Simulation summary

compound & symmetry & system & method & remark & result \\
\hline
Pd4Co2Si3 & Amm2 & (010) surface, 20.6 Å film & PBEsol & - & work function 4.87 eV \\
SnZrBa$_{2}$O$_{6}$ & Fm$\bar{3}$m, no. 225 & neutral vacant Ba site, 40-atom cell, chemical potentials of the pure elements & MACE-MPA-0 (machine-learned potential) & - & ΔE$_{f}$ 7.47 eV \\
In$_{2}$Li & P$\bar{3}$m1, no. 164 & - & PBE & - & a-axis length 3.343 Å; unit-cell edge length c 7.221 Å \\
CoP & Pnma & - & PBE & - & N(E) within ~0.2 eV of E$_{F}$ 0.496 states/eV per atom \\
Al$_{6}$As$_{5}$Sb & P3m1, no. 156 & Ge dopant on an As site (site 2 of 5), site fraction 1/20 & PBE & - & a-axis length 4.101 Å; unit-cell edge length c 20.26 Å; ⟨d$_{NN}$⟩ (dopant site, 4-fold coordination) 2.450 Å; change in average atomic volume -0.056 % \\
triclinic dimagnesium diborate & - & N dopant on an O site (site 1 of 5), dopant: N, 5% & PBE0@PBE & doubtful & theoretical widest gap in the density of states around E$_{F}$ 3.925 eV \\
W$_{2}$NbSi$_{6}$(110) surface & C2/m, no. 12 & 8.6 Å thin film & rSCAN & doubtful: it includes the strain energy of another functional's geometry & surface energy σ 2.30 J/m^2 \\
SnGeI4 & P2/m & - & LDA & - & mean atomic volume 36.4 Å³/atom \\